{"formula": "K7NbP4", "sg": "Pmn21", "xc": "HSE06", "theoretical lowest direct bandgap [eV]": 2.13, "theoretical Eg (with SOC) [eV]": 2.11}
{"formula": "Ge(BF4)2", "sg": "C2/m", "xc": "r2SCAN+rVV10", "remark": "elastically unstable", "elastic tensor component C11 [GPa]": 73.2, "elastic tensor component C12 [GPa]": 15.4, "elastic tensor component C13 [GPa]": 47.7, "elastic tensor component C22 [GPa]": 50.4, "elastic tensor component C23 [GPa]": 31.7, "elastic tensor component C33 [GPa]": 118}
{"formula": "CsSrMn2I8", "sg": "P-3", "xc": "r2SCAN+U+rVV10", "theoretical Eg (with SOC) [eV]": 0.00}
{"formula": "Ba3SnGe2O8", "sg": "P-3m1", "xc": "r²SCAN", "distance to the convex hull [meV per atom]": 122, "atomization energy per atom [eV atom⁻¹]": 5.18, "crystallographic density Dx [g/cc]": 5.69, "formation enthalpy with spin-orbit coupling [eV atom⁻¹]": -2.335}
{"formula": "NdSmBr5", "sg": "P21/m", "xc": "r2SCAN+rVV10", "formation enthalpy [eV atom⁻¹]": -2.10}
{"formula": "Se2S", "sg": "C2", "xc": "r2SCAN+rVV10", "bulk elastic modulus [GPa]": 19}
{"formula": "TiCoIn", "sg": "Cmcm", "xc": "r²SCAN", "ε1 at 633 nm": 8.9, "dielectric loss factor ε″ at 633 nm wavelength": 32}
{"formula": "vanadium antimonate", "sg": "P21/c", "xc": "r²SCAN", "density-of-states mass of conduction electrons [m_e]": 7.7, "Nc at 300 K [cm^-3]": 5.3e+20, "splitting between the lowest CB and the next like-spin CB [eV]": 0.37, "effective mass of a hole (m*h) [m_e]": 4.0, "valence-band density-of-states effective mass [m_e]": 6.5, "hole effective density of states (Nv) at 300 K [cm^-3]": 4.1e+20}
{"formula": "YHfTiIr2", "sg": "I-4m2", "xc": "r²SCAN", "plasma frequency ωp [eV]": 3.00, "rms Fermi velocity ⟨v_F²⟩^(1/2) [×10⁵ m/s]": 2.86, "λ × ρ0 [×10⁻¹⁶ Ω m²]": 16.7, "smallest intraband plasma frequency [eV]": 2.97, "max. plasma freq. [eV]": 3.06, "resistivity scaling figure of merit ρλ for the best axis [×10⁻¹⁶ Ω m²]": 16.6}
{"formula": "mercury(II) orthoborate", "sg": "R-3c", "xc": "r2SCAN+rVV10", "density-of-states mass of conduction electrons [m_e]": 1.4, "Nc at 300 K [cm^-3]": 4.1e+19, "ΔE to next CB [eV]": 1.60, "effective mass of a hole (m*h) [m_e]": 3.3, "valence-band density-of-states effective mass [m_e]": 14, "hole effective density of states (Nv) at 300 K [cm^-3]": 1.3e+21}
{"formula": "CuAl", "sg": "C2/m", "xc": "r²SCAN", "elastic tensor component C11 [GPa]": 188, "elastic tensor component C12 [GPa]": 118, "elastic tensor component C13 [GPa]": 80.1, "elastic tensor component C22 [GPa]": 202, "elastic tensor component C23 [GPa]": 75.2, "elastic tensor component C33 [GPa]": 244}
{"formula": "YRu2Si2", "sg": "I4/mmm", "xc": "r²SCAN", "average QTAIM atomic volume of Y [Å3]": 14.7, "average QTAIM atomic volume of Ru [Å3]": 19.8, "average QTAIM atomic volume of Si [Å3]": 14.2}